Calculated properties

Formula	Space group	Case	Functional	Energy difference ΔE with respect to the unstrained lattice [meV/atom]	Average in-plane stress (tensile positive) [GPa]
tin silicide (SnSi$_{3}$)	No. 59	under biaxial strain of -0.75% in the (010) plane	r2SCAN	1.433	-1.319
BaAg2SiSe4	I-42m	+1.5% biaxial strain in the (001) plane	MS-B86bl	2.422	0.977